DFT results

CdIn$_{2}$GeAs$_{4}$ [I$\bar{4}$2m]
functional: DFT (r2SCAN)
C$_{44}$: 39.68 GPa
Poisson's ratio (Voigt–Reuss–Hill average): 0.285
longitudinal sound speed in the polycrystalline material: 4.216 km/s
polycrystalline transverse sound velocity: 2.313 km/s
Debye temperature from elastic constants: 256.3 K

In$_{3}$Al$_{2}$As$_{3}$Bi$_{2}$ [R3m]
functional: PET-OMat-S+D3(BJ) (machine-learned potential)
C$_{44}$: 19.12 GPa
Poisson's ratio (Voigt–Reuss–Hill average): 0.312
longitudinal sound speed in the polycrystalline material: 3.593 km/s
polycrystalline transverse sound velocity: 1.878 km/s
Debye temperature from elastic constants: 201.7 K